Computed values

At the SevenNet-0 (machine-learned potential) level, Pd2LiBi (Pm-3m) shows a formation energy of -0.41 eV/atom.
At the MACE-MPA-0 (machine-learned potential) level, wurtzite CdSe (P63mc) (+3% uniaxial strain along [0001]) (remark: without LO-TO splitting) shows a highest zone-center phonon frequency of 157 cm-1.
At the r2SCAN+D3(BJ) level, TiSiO4 (P-6m2) shows a volume of 20.4 Å³/atom.
According to r2SCAN meta-GGA, trigonal Pb2GeSe3 (No. 164) has a computed band gap of 0.26 eV.